Q: What does B3LYP give for tetragonal Y$_8$TiV$_7$O$_{32}$ in I$\bar{4}$?
A: The density is 4.63 g/cm³ and the energy above competing phases is 88 meV/atom.

Q: What does DFT-r2SCAN give for trigonal Sc$_2$Rh$_3$In in P$\bar{3}$m1?
A: The density is 8.66 g/cm³, the energy above competing phases is 8 meV/atom, the cohesive energy is 5.42 eV/atom and the states at Fermi level is 0.19 per eV per atom.

Q: What does DFT-r2SCAN give for B6O in R-3m?
A: The density is 2.62 g/cm³, the energy above competing phases is -41 meV/atom and the cohesive energy is 6.47 eV/atom.
Experiment gives it a density of 2.64 g/cm³ (B4C type, powder).

Q: What does DFT-r2SCAN give for orthorhombic WMo in Cmmm?
A: The density is 14.72 g/cm³, the energy above competing phases is 7 meV/atom, the cohesive energy is 6.80 eV/atom and the states at Fermi level is 0.46 per eV per atom.

Q: What does DFT-r2SCAN give for orthorhombic Sr$_2$Ag$_2$Al in Immm?
A: The density is 5.10 g/cm³, the energy above competing phases is 5 meV/atom, the cohesive energy is 2.87 eV/atom and the states at Fermi level is 0.46 per eV per atom.

Task: estimate the DFT-r2SCAN result for K2CO3 in P63/mmc.
Answer: density 2.35 g/cm³, energy above competing phases 15 meV/atom and cohesive energy 4.87 eV/atom
Experimentally, K2CO3 (P21/c) has a density of 2.4 g/cm³.

Q: What does r2SCAN+rVV10 give for hexagonal KNaS$_2$ in P6$_3$/mmc?
A: The density is 2.01 g/cm³, the energy above competing phases is 25 meV/atom and the cohesive energy is 3.11 eV/atom.

Q: What does DFT-r2SCAN give for Y3O4Br in Cmcm?
A: The density is 4.93 g/cm³, the energy above competing phases is 1 meV/atom and the cohesive energy is 6.75 eV/atom.